{"formula": "BaS₃", "sg": "P2₁2₁2", "xc": "r²SCAN+rVV10", "rms displacement along one axis at 0 K (Ba) [Å]": 0.043, "rms displacement along one axis at 0 K (S) [Å]": 0.060}